rev-vdW-DF2 gives V2RhS4Se2 (space group P3m1, trigonal) an atomic volume of 18.4 Å3/atom.
MACE-MPA-0 (machine-learned potential) predicts that La4Ga2O (space group I4/mmm, tetragonal) (remark: without LO-TO splitting) has an ω_max(Γ) of 287 cm-1.
Stillinger-Weber (force field) predicts that ordered HgSe0.125Te0.875 (space group Fmm2, orthorhombic) has a B0 of 43 GPa.
PBEsol+D3(BJ) gives MgSnBr6 (space group P312, trigonal) a ΔEf of -1.30 eV per atom.
PBEsol gives CsH (space group Pm-3m, cubic) ((111) plane strained biaxially by +1%) (remark: without LO-TO splitting) an ω_max(Γ) of 382 cm-1.
PBEsol gives Zr5TaSiC3 (space group P3m1, trigonal) a DOS near EF (about ±0.2 eV) of 0.540 states/eV per atom.
r²SCAN gives W4BC (space group P2/c) (+1.5% biaxial strain in the (100) plane) a lattice constant a of 4.663 Å, a unit cell dimension b of 6.214 Å, a c-axis length of 5.374 Å, a calculated density of 16.17 g cm⁻³, a nearest-neighbor distance averaged over all atoms of 2.135 Å and a minimum first-shell coordination distance d_min of W of 2.117 Å.
r²SCAN gives BaSrAu3Pb4As (space group Pmm2, orthorhombic) (using the BaSrAu3Al4As cell parameters) (remark: doubtful) a DOS near EF (about ±0.2 eV) of 0.302 states/eV per atom.
PBEsol gives Rb4HfO4 (space group I-42m, tetragonal) a directional harmonic mean hole mass ⟨1/mh*⟩⁻¹ of 8.391 m0.
rSCAN gives Mg2YAsO6 (space group R3, rhombohedral) an atomic volume of 10.8 Å3/atom.
SOGGA11 predicts that Ca4Mg4Si3Ge (space group I4mm, tetragonal) has an atomic volume of 25.5 Å3/atom.
r²SCAN predicts that Au5Zn (space group P-62m, hexagonal) (-0.5% uniaxial deformation along [0001]) has a lattice constant a of 4.993 Å, a c-axis length of 4.730 Å, a calculated density of 17.08 g cm⁻³, a nearest-neighbor distance averaged over all atoms of 2.851 Å, a minimum first-shell coordination distance d_min of Au of 2.823 Å and a distance from gold to the furthest atom in its first coordination sphere of 2.913 Å.
PBEsol gives Fr3CuAg2As2 (space group C2/m, monoclinic) a B0 of 22 GPa.
rev-vdW-DF2 gives VTiNbS6 (space group R3, rhombohedral) (using the VHfNbS6 cell parameters) a DOS near EF (about ±0.2 eV) of 0.562 states/eV per atom, a spin polarization near EF of 48.52 % and a largest local magnetic moment (spin contribution) of 1.198 Bohr magnetons.
BEEF-vdW gives Sc4GaC2Bi (space group P-6m2, hexagonal) (using the Sc4GaC2Sb cell parameters) a DOS near EF (about ±0.2 eV) of 0.351 states/eV per atom.
PBEsol gives Li3AgY4Se8 (space group P-3m1) a theoretical minimum vertical band gap of 0.975 eV.